First-principles data

r2SCAN predicts that cobalt at the Σ3 (111) coherent twin boundary with a [1-10] tilt axis in fcc rhodium (dopant on Rh site, 5.33 dopant atoms/nm²) has a d<sub>min</sub>(Co-Rh) of 2.64 Å, a net atomic charge of the Co solute from Bader analysis of 0.46 e, a solute-induced expansion normal to the boundary (relative to the clean boundary) of -0.07 Å and a local magnetic moment on the Co solute of 2.17 μB.